Task: estimate the LDA result for the (100) surface of Pb2SSe [P4/nmm] (8.6 Å film).
Answer: electron affinity (EA) 3.75 eV

Task: estimate the LDA result for a sheet of BiOBr.
Answer: electron affinity (EA) 5.22 eV

Q: What does r²SCAN+D4 give for a sheet of CdCl2 [R-3m] (2 layers)?
A: The electron affinity (EA) is 3.88 eV.

Task: estimate the r²SCAN result for a 2D slab of Sb₄Se₃Te₃ [Cm, #8] (2L) (remark: doubtful).
Answer: electron affinity (EA) 4.67 eV

Task: estimate the RPBE result for a Zn₅S₃Se₂(112̄0) slab [R3m, #160] (7.9 Å thin film).
Answer: electron affinity (EA) 3.29 eV

Task: estimate the r²SCAN result for a Li₄AuCuSb₂(112̄0) slab [R3m, #160] (11.3 Å thin film).
Answer: electron affinity (EA) 3.28 eV

Q: What does RPBE give for the (10-10) surface of MgLiP [P-62m] (22.7 Å film)?
A: The electron affinity (EA) is 3.27 eV.

Task: estimate the HSE06+D4 result for an Al₂PAs(010) slab [Cm, #8] (4.0 Å thin film).
Answer: electron affinity (EA) 3.52 eV

Q: What does PBE give for an In₃PAsSb(010) slab [Cm, #8] (6.6 Å thin film)?
A: The electron affinity (EA) is 4.39 eV.

In the lab, ZrO2 (phase not stated) shows an electron affinity of 2.5 eV.
Task: estimate the r²SCAN result for a ZrO₂(001) slab [Pnma, #62] (19.4 Å thin film).
Answer: electron affinity (EA) 2.06 eV

Q: What does LDA give for a sheet of SnGeSe2 [Pmc21] (2 layers) (remark: doubtful)?
A: The electron affinity (EA) is 3.61 eV.

Q: What does LDA give for a 2D slab of SnCdSSe [R3m, #160] (2L) (remark: doubtful)?
A: The electron affinity (EA) is 4.64 eV.